MnCo2B4 (Immm, no. 71), moments aligned ↑↑↓↓ by PBEsol -> magnetic moment per atom 0.0 μB/atom
Fe2NiSn3 (Cmmm, no. 65) by HSE06 -> magnetic moment per atom 0.9 μB/atom
LaNiO2 (P4/mmm), +0.8% uniaxial strain along [001] by PBEsol+SOC -> magnetic moment per atom 0.0 μB/atom
NpRh2Ge2 (I4/mmm, no. 139) by r2SCAN -> magnetic moment per atom 0.9 μB/atom
Mn6FeGaN2 (Fm-3m, no. 225) by r2SCAN -> magnetic moment per atom 2.3 μB/atom
Mg2LaNi9 (R-3m, no. 166) by LDA (VWN) (remark: doubtful) -> magnetic moment per atom 0.0 μB/atom
FePt2Ni3 (Pmmm, no. 47), under 4 GPa by PBEsol (remark: doubtful: two programs disagree under PBEsol) -> magnetic moment per atom 0.9 μB/atom
MoCr2AlC2 (P63/mmc) by AM05 -> magnetic moment per atom 0.4 μB/atom